With SevenNet-l3i5 (machine-learned potential), we obtain for Ni₄Fe₄CoPd₅ (space group Pm) a bulk modulus of 146 GPa.
Calculations on Ge₆SnSe₈ (space group R3̄) with rVV10 yield a bulk modulus of 28 GPa.